First-principles data

We ran r2SCAN on amorphous Se₀.₄Sb₀.₂₃Te₀.₂₂Ge₀.₁₅ (remark: a learned potential made the glass) and found that its ε_s is 23.0.

When amorphous Si38Al33Hf29 oxide is calculated with r2SCAN (remark: a learned potential made the glass), the ε_s is 8.89.

We ran r2SCAN on amorphous Ti₀.₄₁Sc₀.₂₈Hf₀.₂₂Al₀.₀₉O₁.₈₁ (remark: a learned potential made the glass) and found that its ε_s is 21.9.

When amorphous Al₀.₇P₀.₃O₁.₈ is calculated with r2SCAN (remark: a learned potential made the glass), the ε_s is 6.52.

We ran r2SCAN on amorphous Ge32As24Te44 (remark: a learned potential made the glass) and found that its ε_s is 21.7.

When amorphous Zr₀.₅₆Al₀.₁₇Hf₀.₁₇Y₀.₁O₁.₈₆ is calculated with r2SCAN (remark: a learned potential made the glass), the ε_s is 19.6.

We ran r2SCAN on amorphous zirconium hafnium aluminum magnesium oxynitride (Hf/(Zr+Hf+Al+Mg) = 0.28, Al/(Zr+Hf+Al+Mg) = 0.25, Mg/(Zr+Hf+Al+Mg) = 0.16, N/(N+O) = 0.28) (remark: a learned potential made the glass) and found that its ε_s is 20.4.

We ran r2SCAN on amorphous Si₀.₇₂K₀.₂₈O₁.₅₈ (remark: a learned potential made the glass) and found that its ε_s is 5.15.